First-principles data

H3OCl (R3m) / rVV10 / calculated VBM–CBM gap 4.96 eV
LaRh₂B₂O (I4/mmm) / r2SCAN+SOC / mean density of states in a window of roughly ±0.2 eV centred on EF 0.337 states/eV per atom
alpha-SeO₂, +2.25% [110]/[001] shear strain / HSE06+D3(BJ) / calculated VBM–CBM gap 5.19 eV
zinc-blende MgSe (F-43m) / evGW0@PBEsol / calculated VBM–CBM gap 4.20 eV [experiment: band gap = 4.0 eV (zincblende)]